First-principles data

LAK run on CoNi3Si8 (cobalt nickel silicide) in #47, Fe-on-Ni substitution (site 2 of 2), on 1 of 6 sublattice sites (remark: doubtful) finished: density of states within about 0.4 eV of the Fermi level = 0.189 states/eV per atom
GGA-PBE run on intermetallic V3Al in #223, Ga-on-Al substitution, on 1 of 8 sublattice sites finished: density of states within about 0.4 eV of the Fermi level = 1.467 states/eV per atom, spin polarisation near the Fermi level = -7.20 %, net spin moment of the cell = 7.931 μB, largest spin moment on one atom = 0.261 μB
DFT-LDA run on Td-WTe2 finished: density of states within about 0.4 eV of the Fermi level = 0.289 states/eV per atom
GGA-PBEsol run on MoCoSi (molybdenum cobalt silicide) in #216 (remark: doubtful) finished: density of states within about 0.4 eV of the Fermi level = 1.046 states/eV per atom, spin polarisation near the Fermi level = 26.15 %
GGA-PBEsol run on Hf2Ti6CN7 in #139, Pb-on-Ti substitution (next to 1 C and 5 N), on 1 of 12 sublattice sites finished: density of states within about 0.4 eV of the Fermi level = 0.394 states/eV per atom
GGA-PBEsol run on InAlPSb in #156 (remark: doubtful: the average over energy may be far from the value at the Fermi level itself, and can even change the other way) finished: density of states within about 0.4 eV of the Fermi level = 0.119 states/eV per atom
GGA-PBE run on intermetallic LuNiZnIn in #216 (remark: doubtful) finished: density of states within about 0.4 eV of the Fermi level = 0.424 states/eV per atom
DFT-LDA run on CaZnCu4 in P-6m2 finished: density of states within about 0.4 eV of the Fermi level = 0.404 states/eV per atom